Computed values

| compound | case | theory | remark | ε(+7/+5) − E_VBM, a-InGaZn4O7 [eV] |
|---|---|---|---|---|
| C_O with added H near the a-HfO2/a-InGaZn4O7 interface | 0.2 Å deep in a-HfO2, measured from interface 1 | TASK | one site in one model; the glass itself may hold the carrier; the passivant doesn't stay bonded at the defect; includes a wider rearrangement of the stack; an unsure charge correction; the same calculation in HSE06 missed its lab check | 1.28 |